First-principles data

Crystal & Symmetry & System & Theory & Remark & Result \\
\hline
dicobalt hexacarbonyl tert-butylacetylene adsorbed on α-cristobalite SiO2(101) with 4.9 Si-CH3 per nm² & - & coverage 0.61 per nm², intact & r²SCAN+rVV10 & not checked against measurements & E$_{ad}$ (negative values indicate attraction to the surface) -0.57 eV \\
C at the coincidence interface of Ru(0001) with Ta-terminated WC-type TaN(0001) & - & one solute atom per 1.01 nm², matched at 16:13 surface cells, rotated by 13.9°, TaN strained by 2.2% and 2.2% & r²SCAN & this method missed its lab check; an idealized interface, with no sites tried inside the TaN; the host has moments that may be an artifact; the conductor would break within itself first & Δ(2γ_int) per solute atom in the Rice-Wang model, solute on the TaN fracture surface (negative = embrittling) -0.15 eV; W$_{sep}$(segregated) − W$_{sep}$(clean) per unit area, solute on the TaN fracture surface -0.02 J m-2 \\
H adatom on Mo(110) already carrying 6.2 O atoms/nm² & - & 1.12 nm² cell & rev-vdW-DF2 & - & closest H(ads)–Mo(surf) contact 1.90 Å \\
near-interface Si dangling bond with one O and two Si back-bonds at SiO$_2$-covered Si$_{0.75}$Ge$_{0.25}$(001) strained to Si & - & 0.7 Å into the Si0.75Ge0.25 from interface 2, total charge +1, reaction: Si-H → bare Si + H in a nearby bond & HISS + transition-state theory with a kT/h prefactor & one path at one site in one model; the same calculation in HSE06 missed its lab check & log10 of the reverse-reaction rate per second with zero-point vibrational energy correction, 125 °C 2.6; log10 of the reverse-reaction rate per second with zero-point vibrational energy correction, 400 °C 7.1 \\
2H-MoTe2 & P63/mmc & Nb on Mo's site & DD-RSH-CAM & may be too deep; less sure for a partly filled d or f shell; this method missed its lab check & charge-state transition level (0/-1) referenced to the VBM 0.20 eV; charge-state transition level (0/-1) under the CBM 0.94 eV \\
bare Cu(111) & - & reaction C4H9S* + H2O → BuSH + OH* at a full inhibitor layer of butanethiol (bound by BuSH → C4H9S* + ½ H2; 6.1 per nm²), 1.48 nm² cell & rev-vdW-DF2//r²SCAN+rVV10 & r2SCAN+rVV10 missed its lab check on layers' densities and losses & reaction energy from the separated reactants to the adsorbed products 0.90 eV; overall energy change of reaction from isolated reactants to isolated products 1.65 eV; reaction energy from the separated reactants to the separated products, with the surface annealed 1.42 eV; energy required to desorb the gaseous product 0.75 eV \\
amorphous Si$_{36}$O$_{75}$H$_6$ cell representing SiO$_2$ with one OH per six silicon atoms & - & one Kr atom, at one cell's lowest site, centred 3.53 Å from the nearest atom of the undisturbed glass, closest contact Kr to O 3.55 Å, at rest & r²SCAN+rVV10 & the glass is a bond-switching model & largest harmonic wavenumber of the guest species with the host immobilized 40 1/cm; rigid-host harmonic frequency ω of guest mode 2 (in descending order of frequency) 30 1/cm; 3rd highest harmonic frequency of the guest (host atoms fixed) 20 1/cm \\
aluminum-doped HfO$_2$/SiO$_2$ on (001) silicon & - & Si dangling bond (backed by three Si) (charge +1; 1.0 Å into the Si from the Si/SiO2 interface at the channel's upper face; nearest its centre are Si at 0.0 Å, Si at 2.3 Å and Si at 2.3 Å) in a stack & PBEsol on HSE06 geometries & atoms' shifts narrowly missed their lab check; one small model of the interface & initial-state Si 2p XPS shift produced by the defect at a single atomic site 0.0 Å from its center 1.25 eV; initial-state Si 2p BE shift due to the defect for the atom with the lower of 2 distinct values 2.3 Å from its center 0.47 eV; initial-state Si 2p BE shift due to the defect for the atom with the higher of 2 distinct values 2.3 Å from its center 0.57 eV; initial-state Si 2p XPS shift produced by the defect at a single atomic site 2.4 Å from its center 0.41 eV; initial-state Si 2p XPS shift produced by the defect at a single atomic site 3.0 Å from its center 0.58 eV; initial-state Si 2p XPS shift produced by the defect at a single atomic site 3.2 Å from its center 0.34 eV \\